monoclinic ZnRu2Y2 in C2/c, 99Ru Mössbauer spectrum by r2SCAN meta-GGA → isomer shift at Ru nuclei with respect to a metallic Ru absorber 0.11 mm/s, ruthenium nuclear quadrupole coupling e²Qq 0.41 mm/s, ruthenium electric field gradient (V_zz) 5.33 ×10²¹ V/m², Ru quadrupolar asymmetry parameter η_Q 0.75
monoclinic Ru2Tm5 in C2/c, 99Ru Mössbauer spectrum by r2SCAN meta-GGA → isomer shift at Ru nuclei with respect to a metallic Ru absorber 0.30 mm/s, ruthenium nuclear quadrupole coupling e²Qq 0.37 mm/s, ruthenium electric field gradient (V_zz) 4.81 ×10²¹ V/m², Ru quadrupolar asymmetry parameter η_Q 0.54
BaMnRuAs2 in I-4m2, 99Ru Mössbauer spectrum by r2SCAN meta-GGA → isomer shift at Ru nuclei with respect to a metallic Ru absorber -0.47 mm/s, ruthenium nuclear quadrupole coupling e²Qq -0.04 mm/s, ruthenium electric field gradient (V_zz) -0.46 ×10²¹ V/m², Ru quadrupolar asymmetry parameter η_Q 0.00
tetragonal ZnRuMo in I4mm, 99Ru Mössbauer spectrum by r2SCAN meta-GGA → isomer shift at Ru nuclei with respect to a metallic Ru absorber -0.13 mm/s, ruthenium nuclear quadrupole coupling e²Qq -0.39 mm/s, ruthenium electric field gradient (V_zz) -5.03 ×10²¹ V/m², Ru quadrupolar asymmetry parameter η_Q 0.00